At the PBE+SOC level, body-centered cubic titanium shows a density of electronic states g(E) within roughly 0.2 eV on either side of the Fermi level of 2.316 states/eV per atom and a mean carrier speed at the Fermi energy of 2.966 10⁵ m/s.

According to PBE+D3(BJ), AlGaInP₃ (space group Cm, No. 8) (Cm order with 57% unlike pairs) (remark: doubtful: it includes the strain energy of another functional's geometry) has an enthalpy of formation of -0.40 eV/atom.

At the HSE06@PBE level, ordered Si₀.₅Ge₂.₅N₄ (space group Cc, No. 9) shows a calculated electronic band gap of 4.21 eV.

At the PBEsol level, CaTaTe3 (space group P63/mmc) shows an enthalpy of formation of -0.53 eV/atom.

At the PET-MAD-S 1.6 (machine-learned potential) level, Ga₃Ir₂La₂Sb₃ (space group Cm, No. 8) shows an enthalpy of formation of -0.72 eV/atom.

At the r2SCAN level, ordered Sn₀.₅Si₀.₅O₂ (space group P2, No. 3) shows a theoretical density of 3.365 g cm⁻³, an average nearest-neighbour interatomic distance of 1.700 Å, a unit-cell edge length a of 5.516 Å, a unit cell dimension b of 6.080 Å, a unit cell dimension c of 9.310 Å and a β (conventional cell) of 91.82 degrees.

At the PBEsol level, Li2BiNbO6 (space group R-3) shows a calculated electronic band gap of 1.49 eV.

According to PBE+U, FeRb₂CsO₃ (space group C2/m, No. 12) has a unit-cell edge length a of 7.806 Å, a unit cell dimension b of 11.81 Å, a unit cell dimension c of 7.036 Å and a β (conventional cell) of 104.6 degrees.

At the r2SCAN level, ordered Mg₀.₂₅Zn₀.₇₅O (space group Amm2, No. 38) (-1.6% uniaxial strain along [010]) shows a longest O–neighbour distance in the first coordination sphere of 1.983 Å and a mean strain normal to the load axis of 0.591 %.

At the GFN1-xTB (tight binding) level, In4P3As (space group R3m) (+1% biaxial strain in the (0001) plane) shows a V/N of 27.2 A^3/atom.

According to GFN1-xTB (tight binding), AlGaIn₂N₄ (space group Aem2, No. 39) has a ΔE relative to the I-4 configuration of 8.158 meV per atom.

According to GLLB-SC, a two-dimensional crystal of SnBa₂GeS₄ has a directionally averaged hole effective mass (harmonic mean) of 0.286 m_e.

At the PBEsol level, LaNaTe₂ (space group R-3m, No. 166) shows a directionally averaged hole effective mass (harmonic mean) of 0.789 m_e, a Hill-averaged shear modulus GH of 16.12 GPa, a Young's modulus (Voigt–Reuss–Hill average) of 40.79 GPa, a single-crystal elastic constant C11 of 59.50 GPa and a single-crystal elastic constant C12 of 18.27 GPa.

At the PET-MAD-S 1.6 (machine-learned potential) level, ordered In₀.₅Al₀.₅Sb (space group R3m, No. 160) shows a total energy with respect to the P3m1 configuration with 33% unlike-atom pairs of 0.840 meV per atom.

According to LDA, Pb₃CuZr₅ (space group P6₃/mcm, No. 193) has a density of electronic states g(E) within roughly 0.4 eV on either side of the Fermi level of 0.789 states/eV per atom.

According to SevenNet-l3i5+D3(BJ) (machine-learned potential), InAlS3 (space group Cm) has a bulk elastic modulus of 62 GPa.